Calculated properties

Q: What does r²SCAN give for Rb$_{3}$CmF$_{8}$ [I4/mmm, tetragonal]?
A: The valence band effective density of states N$_{v}$ at room temperature is 7.2e+20 per cm³, the valence-band separation E$_{v1}$ − E$_{v2}$ within the VBM spin channel is 0.00 eV and the depth of the opposite-spin valence-band top below the VBM is 0.36 eV.

Q: What does r²SCAN give for KNaNbF$_{6}$ [C2/c, monoclinic]?
A: The valence band effective density of states N$_{v}$ at room temperature is 1e+21 per cm³ and the valence-band separation E$_{v1}$ − E$_{v2}$ within the VBM spin channel is 0.00 eV.

Q: What does r2SCAN+U+rVV10 give for Cs$_{3}$NaCr$_{2}$Br$_{9}$ [P$\bar{3}$m1, trigonal]?
A: The valence band effective density of states N$_{v}$ at room temperature is 2.1e+20 per cm³, the valence-band separation E$_{v1}$ − E$_{v2}$ within the VBM spin channel is 1.11 eV and the depth of the opposite-spin valence-band top below the VBM is 1.16 eV.

Task: estimate the r2SCAN+U result for K2Ce2CoO6 [C2/m].
Answer: valence band effective density of states N$_{v}$ at room temperature 2.2e+20 per cm³, valence-band separation E$_{v1}$ − E$_{v2}$ within the VBM spin channel 0.27 eV and depth of the opposite-spin valence-band top below the VBM 0.13 eV